Compound & Symmetry & Case & Method & Remark & Formation enthalpy [eV] \\
\hline
monoclinic niobium(IV) telluride & - & neutral tellurium vacancy (V_{Te}) (site 2 of 3), supercell of 27 atoms, under niobium-rich conditions & PBEsol & - & 1.54 \\
A15 triniobium germanide & - & neutral germanium vacancy (V_{Ge}), supercell of 32 atoms, under niobium-rich conditions & PET-MAD-S 1.6 (machine-learned potential) & - & 2.89 \\
K2PtCl6-type Rb2WCl6 & - & neutral native rubidium interstitial (Rb_{i}), 36-atom supercell, elemental reference states & PET-MAD-S 1.6 (machine-learned potential) & - & 0.01 \\
Pt3TeSe5 & Cm, No. 8 & neutral selenium vacancy (V_{Se}) (site 5 of 5), 27-atom supercell, elemental reference states & optB88-vdW & doubtful: it includes the strain energy of another functional's geometry & 2.00 \\
Mg2SnGeO6 & R3, No. 146 & neutral native tin interstitial (Sn_{i}), 40-atom supercell, elemental reference states & PET-OMAD-S (machine-learned potential) & - & 6.59 \\
tetragonal anhydrous beryllium sulfate & - & neutral oxygen vacancy (V_{O}), 30-atom supercell, elemental reference states & MACE-MPA-0 (machine-learned potential) & - & 3.25 \\
niobium disilicide & P3212, No. 153 & neutral niobium vacancy (V_{Nb}), supercell of 27 atoms, under niobium-rich conditions & rev-vdW-DF2 & doubtful: it includes the strain energy of another functional's geometry & 3.77 \\
TiTaAg3Al3 & Pmm2 & neutral Ta-on-Ag antisite (next to 4 Ag, 6 Al, 2 Ta and 2 Ti), 32-atom cell, from the pure elements & PBEsol & - & -0.31 \\
C3Si2 & R3m, No. 160 & neutral carbon vacancy (V_{C}) (site 3 of 6), supercell of 40 atoms, under silicon-rich conditions & PBEsol & - & 1.50 \\
YScSi2O7 & C2, No. 5 & neutral silicon vacancy (V_{Si}), 33-atom supercell, elemental reference states & PBEsol & - & 13.21 \\
B-type Sc2O3 & C2/m & neutral Sc vacancy (site 3 of 3), 45-atom cell, Sc-rich & r2SCAN & - & 13.81 \\
TaNb5C6 & P-6, No. 174 & neutral niobium vacancy (V_{Nb}) (site 1 of 4), 36-atom supercell, elemental reference states & PET-MAD-S 1.6 (machine-learned potential) & - & 4.35 \\
GeSi3C3Sn & P3m1, No. 156 & neutral carbon vacancy (V_{C}) (next to 4 Si), 32-atom supercell, elemental reference states & PBE & doubtful & -0.90 \\
AlGa3As4 & Pm-3m, No. 221 & neutral antisite aluminum on the gallium sublattice (Al_{Ga}), 32-atom supercell, elemental reference states & PET-OMat-S (machine-learned potential) & - & -0.36 \\
TiMoNi4 & F-43m, No. 216 & neutral antisite molybdenum on the titanium sublattice (Mo_{Ti}), 24-atom supercell, elemental reference states & PBEsol & - & 0.60 \\
lithium orthothioborate & Pnma, No. 62 & neutral sulfur vacancy (V_{S}) (site 1 of 2), 28-atom supercell, elemental reference states & WC & doubtful: it includes the strain energy of another functional's geometry & 3.82 \\